First-principles data

wurtzite GaN, Rh replacing Ga, charge 0, spin 1, about C3v symmetry, nucleus: N with 4 Ga at 1.94 to 1.95 Å, 4.93 Å from the atom with the most spin, mean of 6 alike
functional: hybrid DFT (HSE06)
a_iso(¹⁴N): 1.87 MHz
dipolar hyperfine coupling T of ¹⁴N (A∥ = A_iso + 2T): 0.32 MHz
quadrupolar coupling constant C_Q for nitrogen-14: -0.20 MHz
EFG asymmetry parameter η: 0.32
integrated spin magnetization in the atom's Voronoi volume: 0.011 electrons
site-projected net spin of s character (PAW sphere): 0.001 electrons